[r2SCAN] ordered Ge₀.₂₅Si₀.₇₅ (P-4m2), interstitial tantalum atom, ordered alloy (remark: this charge state isn't settled): shortest Ta–Si bond length, q = +2 = 2.48 Å, shortest Ta–Si bond length, q = +1 = 2.44 Å